When an ordered monolayer of the thiol C11H22S (R-SH → RS* + ½ H2, R = undec-10-enyl) on pristine Cu(111) (5.21 molecules per nm², 2 per cell) is calculated with rev-vdW-DF2 (remark: this kind of calculation missed its lab check; without the metal adatoms that real thiolates bind; such changes were mostly too negative), the change in work function on coating is -1.11 eV.

When an ordered monolayer of the carboxylic acid C12H22O2 (R-COOH → RCOO* + H*, R = undec-10-enyl, H* on a surface anion) on pristine (-111) facet of monoclinic-phase HfO2 (4.58 molecules per nm², 2 per cell) is calculated with rev-vdW-DF2 (remark: this kind of calculation missed its lab check; such changes were mostly too negative), the change in work function on coating (the step in the vacuum level, with no band bending) is -1.23 eV.

We ran rev-vdW-DF2 on an ordered monolayer of the phosphonic acid C8H19O3P (R-PO(OH)2 → RPO3H* + ½ H2, R = octyl) on pristine TiN(100) (3.74 molecules per nm², 1 per cell) (remark: this kind of calculation missed its lab check; such changes were mostly too negative) and found that its change in work function on coating is 0.39 eV.

We ran optB88-vdW on rev-vdW-DF2 geometries on an ordered monolayer of the thiol C11H22S (R-SH → RS* + H*, R = undec-10-enyl, H* on a surface anion) on bare α-Al2O3(0001) slab (2.56 molecules per nm², 1 per cell) (remark: this kind of calculation missed its lab check; such changes were mostly too negative) and found that its change in work function on coating (the step in the vacuum level, with no band bending) is 0.71 eV.

We ran rev-vdW-DF2 on an ordered monolayer of the thiol C7H8S (R-SH → RS* + ½ H2, R = benzyl) on pristine W(110) (4.72 molecules per nm², 2 per cell) (remark: this kind of calculation missed its lab check; such changes were mostly too negative) and found that its change in work function on coating is -1.60 eV.

When an ordered monolayer of the thiol C12H26S (R-SH → RS* + ½ H2, R = dodecyl) on bare Ru(0001) (5.29 molecules per nm², 1 per cell) is calculated with r2SCAN+rVV10 on rev-vdW-DF2 geometries (remark: this kind of calculation missed its lab check; such changes were mostly too negative), the change in work function on coating is -2.46 eV.

We ran BEEF-vdW on rev-vdW-DF2 geometries on an ordered monolayer of the phosphonic acid C8H19O3P (R-PO(OH)2 → RPO3H* + H*, R = octyl, H* on a surface anion) on pristine (101) face of TiO2 in the anatase structure (3.45 molecules per nm², 2 per cell) (remark: this kind of calculation missed its lab check; such changes were mostly too negative) and found that its change in work function on coating (the step in the vacuum level, with no band bending) is -1.31 eV.

When an ordered monolayer of the phosphonic acid C8H19O3P (R-PO(OH)2 → RPO3H* + ½ H2, R = octyl) on bare Mo(110) (3.58 molecules per nm², 1 per cell) is calculated with rev-vdW-DF2 (remark: this kind of calculation missed its lab check; such changes were mostly too negative), the change in work function on coating is -1.80 eV.